Simulation summary

1. w-AlN, hafnium–oxygen complex (Hf(Al)–O(N)), charge +1, spin 1/2, about C1 symmetry, nucleus: N with 3 Al at 1.87 to 1.90 Å and 1 Hf at 2.10 Å, 2.1 Å from the atom with the most spin: r²SCAN on HSE06 geometries (remark: in a test radical the isotropic part was over 25% off the all-electron value) a_iso(¹⁴N) 15.5 MHz, ¹⁴N anisotropic hyperfine constant b (A∥ = a + 2b) 1.96 MHz
2. reaction 3 Ni(dmap)2(g) + 1/2 [AlCl3]2(g) + 3/2 H2(g) → Ni3Al(s) + 3 Hdmap(g) + 3 CH3N(CH3)CH2C(CH3)O(g) + 3 HCl(g), Hdmap: 1-dimethylamino-2-propanol, dmap: 1-dimethylamino-2-propoxide: RPBE//rev-vdW-DF2 (remark: this method missed its lab check, putting depositions too far uphill) electronic energy of reaction -0.04 eV, reaction free energy ΔG(T = 200 °C, pi = 1 bar for each gas) -4.54 eV, reaction free energy ΔG(T = 300 °C, pi = 1 bar for each gas) -5.42 eV, reaction free energy ΔG(T = 400 °C, pi = 1 bar for each gas) -6.29 eV
3. silicon adatom on a single layer of MoSi2N4 in vacuum, with no substrate: HSE06 (remark: such values missed their lab check) (0/+) defect level above the top of the valence band 0.77 eV, (0/+) defect level below the bottom of the conduction band 1.52 eV, vacuum-referenced (+1/0) charge transition level -5.03 eV, (-/0) defect level above the top of the valence band 2.38 eV, (-/0) defect level below the bottom of the conduction band -0.10 eV, vacuum-referenced (0/-1) charge transition level -3.41 eV
4. (0001)-oriented α-Al2O3 with a hydroxylated surface, 15.3 bridge-bonded OH per nm², reaction O-AlMeCl* + O3 → O-AlCl(CH2-OOOH)* (oxidant's insertion; following O-H* + AlMe2Cl → O-AlMeCl* + CH4; the grafted Al is bonded to one O and two OH of the surface), periodic surface cell, 1.37 nm²: HSE06-D3(BJ)//r²SCAN+rVV10 (remark: not checked against measurements; a barrierless path may exist; one determinant describes ozone poorly) surface reaction barrier from the adsorbed reactant, E_act 0.19 eV, transition-state energy relative to the separated reactants 0.08 eV, barrier for the reverse reaction 2.40 eV, overall activation energy, largest rise from any state to a later one 0.19 eV